Compound, Symmetry, System, Method, Remark, Result
amorphous Ga-Zn oxide (Ga:Zn = 5:1), -, "Ga atom (bonded to 5 O at 1.83 to 2.05 Å), defect-free, quenched sample 4", r²SCAN with semicore states, such values missed their lab check; a learned potential made the glass, quadrupole coupling C_Q of ⁷¹Ga 14.4 MHz
bare (111)-oriented nickel surface, -, "ordered monolayer of the phosphonic acid C18H39O3P (R-PO(OH)2 → RPO3H* + ½ H2, R = octadecyl), 4.81 molecules per nm², 1 per cell", r²SCAN+rVV10 on rev-vdW-DF2 geometries, not checked against measurements, "reaction energy per molecule (from the uncoated surface and the gas, negative if favourable) -3.26 eV; work function of the uncoated surface 5.01 eV"
Bi segregated at the Σ7 (321)[-111] symmetric tilt grain boundary in fcc Cu, -, one solute atom per 0.96 nm², RPBE, the same calculation in r2SCAN missed its lab check, segregation energy from a substitutional site in bulk Cu (negative if bound) (most stable site) -1.07 eV
sapphire (Al2O3), -, "substitutional Hf on the Al site adjacent to substitutional Hf on the Al site, charge -1, spin 1/2, about Ci symmetry, nucleus: Al with 6 O at 1.83 to 1.99 Å, 3.23 Å from the atom with the most spin, mean of 2 alike", HSE06 hybrid DFT, -, quadrupole coupling eQVzz/h of ²⁷Al -4.17 MHz; field-gradient asymmetry η 0.46; net spin on the atom (in its Voronoi cell) 0.007 electrons; net s spin on the atom (in its PAW sphere) 0.002 electrons; net p spin on the atom (in its PAW sphere) -0.001 electrons; net d spin on the atom (in its PAW sphere) 0.002 electrons
Ir substituting for one Rh atom in the first layer of the Rh(111) surface, -, -, r²SCAN+rVV10 on rescaled rev-vdW-DF2 geometries, the same calculation in rev-vdW-DF2 missed its lab check on pure metals; the slab may have a lower magnetic state, "substitution energy (Ir taken from solid Ir, Rh returned to solid Rh) 0.03 eV; segregation energy (from the like site 4.3 Å deep, negative if this site is favored) 0.11 eV"
HfC, No. 225, Ta interstitial, RPBE on r²SCAN geometries, not checked against measurements, solution energy (against bulk Ta) 9.45 eV
the reaction Co(tmeda)(C2H4)Cl* → Co(tmeda)Cl* + C2H4* on Co(0001), -, tmeda: tetramethylethylenediamine, harmonic transition-state theory on rev-vdW-DF2, "this method missed its lab check on barriers; a pose with a barely broken bond is lower; only an estimate, as no saddle converged", "log10 of the backward rate constant in s⁻¹ (300 °C, per site at unit coverages) 6.3"
4H-SiC, P63mc, "Mo on Si's site, 4H polytype, charge +1, spin 1/2, on the quasi-cubic site of Si, about Cs symmetry, nucleus: Mo with 4 C at 1.97 to 2.01 Å, part of the defect and with the most spin", DD-PBE0 on HSE06 geometries, not checked against measurements, quadrupole coupling eQVzz/h of ⁹⁵Mo -5.13 MHz
Ru, No. 194, "molybdenum atoms randomly occupying ruthenium lattice sites, 6.2 per 100 lattice sites", LDA on PBEsol geometries, -, density of states at the Fermi level 0.77 states/(eV atom)
an extra Nb atom in amorphous Ru46W28N26, -, "relaxed from the largest voids, mean over sites", r2SCAN meta-GGA, a learned potential made the glass, Bader charge of Nb (at rest) 1.63 e; Bader volume of Nb (at rest) 12.0 Å³; magnetic moment of Nb (at rest) 0 μB; distance from Nb to its nearest atom (at rest) 2.06 Å
amorphous In-Ga oxide (In:Ga = 1:2), -, "O atom (bonded to 1 In and 2 Ga; 2.76 Å from the defect) at interstitial H (charge -1; as H on metal; nearest metals Ga at 1.5 Å, In at 2.7 Å, Ga at 2.8 Å, Ga at 3.5 Å and Ga at 3.6 Å)", r2SCAN meta-GGA, "not checked against measurements; a learned potential made the glass; usually not the lowest form at this charge; includes a lasting rearrangement of the glass; without the cell's charged background, about 0.2 eV higher per unit of positive charge; with the core hole its sign may differ", initial-state O 1s binding-energy shift (relative to its element's mean in the defect-free film) 0.19 eV; initial-state O 1s binding-energy shift (relative to the same atom without the defect) -0.21 eV
PH3 on amorphous Ta2O5 with 4.7 OH/nm², -, "coverage 0.79 per nm², intact", r²SCAN+rVV10, "not checked against measurements; one small patch, and a learned potential made the glass; the surface is metastable, as it has a lower form", adsorption energy (negative if bound) -0.57 eV